compound & symmetry & case & method & remark & result \\
\hline
Si-for-C substitution in the near-interface region of the SiO$_2$/4H-SiC(11$\bar{2}$0) stack & - & 0.5 Å into the 4H-SiC from interface 1, at a site bonded to 4 Si, Fermi level at the VBM of 4H-SiC, against Si and graphite & HSE06 & one site in one model; includes a wider rearrangement of the stack; involves a charge that breaks a bond of the interface's own; not checked against measurements & formation energy, charge state +1 2.89 eV; formation energy, charge state -1 6.74 eV; formation energy, charge state -2 9.57 eV \\
AlN with dual cation substitution by Ca (8.33%) and Zr (8.33%) in the layered-hexagonal (h-BN-type) phase, layers held planar & - & epitaxially strained to the (0001) plane of the wurtzite phase at +2% biaxial strain, single Al$_{40}$Ca$_4$Zr$_4$N$_{48}$ SQS & LDA & the same calculation in HSE06 missed its lab check & computed band-gap energy (counting any defect levels) 1.47 eV \\
amorphous Ga-Zn-O with Ga:Zn = 1:2 & - & O atom (bonded to 1 Ga and 2 Zn at 1.82 to 1.96 Å) (the higher in coupling of 2 such), quenched sample no. 5, free of defects & HSE06 on r2SCAN geometries & such values missed their lab check; a learned potential made the glass & C_Q(¹⁷O) 5.19 MHz \\
SiO2 on Si3N4 (model 2) & - & N atom (bonded to 3 Si at 1.73 to 1.77 Å; 3.2 Å from the defect's centre; 5.2 Å into the amorphous Si3N4 from the other interface) at a Si dangling bond (backed by three N) (charge -1; 5.4 Å into the amorphous Si3N4 from the interface) in a stack & r2SCAN ΔSCF on HSE06 geometries & atoms' shifts narrowly missed their lab check; one small model of the interface; the defect has rebonded away from its first site & XPS binding-energy shift of N 1s from the same atom's defect-free value -0.22 eV \\
the reaction Ni(dmap)2* → Ni(CH3N(CH3)CHCH(CH3)O)(dmap)* + H* on Ni/Si-terminated NiSi(111) precovered with 3.9 I per nm² & - & 1.54 nm² cell, dmap: 1-dimethylamino-2-propoxide & harmonic transition-state theory on rev-vdW-DF2 & this method missed its lab check on clean surfaces' barriers; the barrier may be far too high, as the path may not begin at the reactant's lowest pose; the layer rearranges into a higher form than its reference, and a lower one may exist; any barrier to entering the layer is left out; may be too fast, as any rise to the separated fragments isn't counted & log10(reaction probability per collision from the gas) at 300 °C, site blocking by the layer ignored 0.0 \\
gas-phase reaction WF6 + Si(OH)(OSiH3)3 → W(OH)F5 + SiF(OSiH3)3 & - & second reactant: a molecular model of a lone silanol; surface modeled: silica & ωB97X-D3(BJ) & - & ΔS$_{rxn}$ at 298 K and 1 bar 19.2 J/(mol K); ΣZPE(products) − ΣZPE(reactants) -2.2 kJ mol⁻¹ \\
m-HfO$_2$ & - & N dopant on an O site neighboring an O monovacancy, 4-fold Hf-coordinated O site (mean distance 2.20 Å) and 4-fold Hf-coordinated O site (mean distance 2.20 Å), total magnetic moment 0 μB for q = -1 and 1 μB for q = -2, metastable configuration for q = -2 & HISS & the pair isn't bound at some charges; the host also self-traps holes; such values missed their lab check & 0 K emission peak width (FWHM) for capture of a VBM hole by the -2 charge state 0.48 eV \\
H at an interstitial site in amorphous In-Sn oxide (In:Sn = 5:1 at. ratio) & - & 155-atom supercell, sample 2, E$_F$ at the CBM, referenced to ½H$_2$ & HSE06 (relaxed in HSE06) & a learned potential made the glass; the activation energy is too high, to judge by measurements on In-Ga-Zn oxides & ΔE$_f$(min) + ΔE$_m$(long-range) for charge state +1 -0.37 eV \\
surface reaction Ir(CH$_2$CHCH$_2$)$_3$_ads → Ir(CH$_2$CHCH$_2$)$_2$(CH$_2$CHCH)_ads + H_ads on Ir(211) with 7.7 × 10¹⁴ cm⁻² of preadsorbed O & - & lateral cell area: 1.82 nm² & harmonic transition-state theory on RPBE//rev-vdW-DF2 & may be too fast, as any rise to the separated fragments isn't counted & log10 k$_f$(200 °C) in s⁻¹ -11.5; log10 k$_f$(300 °C) in s⁻¹ -7.5; log10 k$_f$(400 °C) in s⁻¹ -4.7; log10(reaction probability per collision from the gas) at 300 °C, site blocking by the layer ignored -26.8 \\
amorphous In-Ga-O with In:Ga = 2:1 & - & Ga atom (bonded to 5 O at 1.86 to 1.99 Å), quenched sample no. 4, free of defects & r2SCAN & such values missed their lab check; a learned potential made the glass & C_Q(⁷¹Ga) 10.0 MHz; asymmetry η$_Q$ of the quadrupole coupling tensor 0.35 \\
CoSi$_2$ & Fm$\bar{3}$m, #225 & freestanding (110) thin film (t = 1.13 nm), 6 atomic planes, ordered array of 5 H adatoms per nm² on the upper surface, at 300 K, current flow in the [1$\bar{1}$0] direction & PBEsol on rescaled r2SCAN geometries & not checked against measurements & ballistic conductance divided by width (G$_b$/W) 9.86 G₀/nm; G$_{ballistic}$/A 0.678 ×10¹⁵ S/m²; (G$_{bal}$/A)/(G$_{bal}$/A)_bulk 0.843; σ/σ$_{bulk}$ (same constant τ) 0.618; ballistic conductance ratio G/G$_{clean}$ (same crystallographic direction) 1.03 \\
Pd_Ta in a-Cu$_{50}$Ta$_{50}$ & - & site-averaged & PBEsol on r2SCAN geometries & the same calculation in r2SCAN missed its lab check; a learned potential made the glass; only 2 sites gave a value; sites were chosen for an easy hop of the host's atom & E$_a$(vacancy hop) − E$_a$(Ta self-hop), from barrier difference minus vacancy binding 0.41 eV \\